Q: What does r²SCAN+rVV10 give for EuCa$_2$Na$_2$ [No. 164] (remark: the magnetic order is undecided)?
A: The highest magnetic moment on any atom is 7.35 Bohr magnetons, the magnetisation μ$_{0M}$ is 0.00 T, the absolute value of the spin polarization at E$_F$ is 0.0 % and the energy gain of the FM state over the most stable alternative spin configuration is 0.0 meV per magnetic atom.

Q: What does r²SCAN+rVV10 give for CuYS$_2$ [No. 62]?
A: The ρ is 4.39 g/cm3, the decomposition energy ΔE$_d$ (compound minus competing phases) is 19 meV per atom and the atomization energy per atom is 5.27 eV/atom.

Task: estimate the r2SCAN meta-GGA result for h-magnesium monoxide [No. 194].
Answer: electronic contribution to the dielectric constant from r2SCAN 2.82
When MgO (phase not stated) is measured, the electronic permittivity is 2.95 (square of refractive index, labelled sodium D line).

Task: estimate the r²SCAN+rVV10 result for Bi$_2$Th [No. 129].
Answer: total magnetic moment per atom 0.00 Bohr magnetons per atom

Task: estimate the r²SCAN+rVV10 result for a (10-13)-oriented CdI surface [No. 164] (remark: perhaps lowered by a distortion).
Answer: surface energy σ 0.22 J m-2

Task: estimate the r²SCAN+rVV10 result for PtPd$_3$Cs$_2$Sb$_4$ [No. 3].
Answer: ρ 7.13 g/cm3, decomposition energy ΔE$_d$ (compound minus competing phases) 4 meV per atom, atomization energy per atom 3.77 eV/atom and N(E$_F$) 0.29 per eV per atom

Task: estimate the VASP (PBEsol with hybrid band edges) result for SnS:Na ([Na] = 10^20.37 cm⁻³, growth temperature 670 °C, anion share 1).
Answer: log₁₀(p/cm⁻³) 20.37, acceptor depth 0.00140 eV, log10 of the compensating charge concentration in cm⁻³ 16.57 and thermodynamic supersaturation -0.0755 eV

Q: What does r²SCAN+rVV10 give for the (111) surface of InOF [Pbcm]?
A: The semi-local DFT ionization potential (IP) is 6.69 eV and the E$_{vac}$ − E$_{CBM}$ (semilocal DFT) is 4.89 eV.

Q: What does r2SCAN meta-GGA give for SnCa$_2$Ba$_2$SbF [No. 63]?
A: The decomposition energy ΔE$_d$ (compound minus competing phases) is 4 meV per atom.

Task: estimate the DFT code (LDA) result for the (111) face of diamond strained by −2% with two-thirds of its sites occupied by fluorine and one-third by hydrogen.
Answer: ΔE$_{graft}$ 0.637 eV per site, E$_{vac}$ − E$_{VBM}$ 6.63 eV and E$_{vac}$ − E$_{CBM}$ 2.48 eV

Task: estimate the r²SCAN+rVV10 result for AlLi$_3$Se$_3$ [No. 17].
Answer: cell volume per atom 20.7 Å^3/atom

Q: What does r2SCAN meta-GGA give for SnZnNi$_2$Y$_4$ [No. 140]?
A: The computed VBM–CBM gap is 0.00 eV.

Q: What does our DFT code (PBE) with saddles give for Ag with 0.15% Sn, 25 nm grains and Σ5(310) boundaries?
A: The Ag grain-boundary diffusion activation energy at the post-anneal solute coverage is 0.333 eV, the solute content of the grain interiors is 0.136 at% and the E$_{seg}$ is -0.175 eV.

Task: estimate the DFT (PBE) result for cubic antiperovskite AuCa$_3$N.
Answer: ρ 4.86 g/cm3, decomposition energy ΔE$_d$ (compound minus competing phases) 21 meV per atom, atomization energy per atom 3.56 eV/atom and N(E$_F$) 0.51 per eV per atom

Task: estimate the r²SCAN+rVV10 result for PdRhAs [No. 62] (non-spin-polarized).
Answer: formation energy -0.38 eV/atom

Task: estimate the HSE06 hybrid DFT result for BeCuTlSe$_2$ [No. 26].
Answer: computed direct gap E$_g$^dir 1.69 eV

Q: What does VASP (PBEsol with hybrid band edges) give for GaSe grown at 900 °C and anion share 1 with Zn and Te doping concentrations of 10^17.6 and 10^20.5 cm⁻³ (remark: in holes, at the solubility limit)?
A: The common logarithm of the doping limit per cubic centimetre is 15.70.

Q: What does VASP (PBEsol with hybrid band edges) give for GaAs:Be ([Be] = 10^18.4 cm⁻³, growth temperature 1000 °C, anion share 0.7) (remark: in holes, at the solubility limit)?
A: The common logarithm of the doping limit per cubic centimetre is 20.36.

Task: estimate the RPBE result for the (011) surface of UGaSi [Imma].
Answer: adsorption energy of atomic hydrogen at the GGA-RPBE level -0.21 eV, DFT-RPBE CO adsorption energy -1.76 eV and relative adsorption energy E$_{ad}$(H) − E$_{ad}$(CO) at the RPBE level 1.55 eV

Task: estimate the r2SCAN meta-GGA result for Co$_{15}$Fe$_8$B$_6$ [No. 225].
Answer: computed VBM–CBM gap 0.00 eV

Q: What does r²SCAN+rVV10 give for the (0001) surface of BeTiN2 [P-3m1]?
A: The ionisation energy is 6.29 eV.

Q: What does DFT (PBE) give for a (0 0 1)-oriented BeIr$_2$ surface [No. 139]?
A: The surface energy σ is 2.35 J m-2.

Q: What does r2SCAN meta-GGA give for ZrNa$_2$As$_2$ [No. 164]?
A: The total magnetic moment per atom is 0.00 Bohr magnetons per atom.

Task: estimate the r2SCAN meta-GGA result for Si: silicon with 1 C, 2 N and 1 H added, and 1 Si removed, in charge state +1, structure 55acca.
Answer: ΔE vs. initial structure -0.69 eV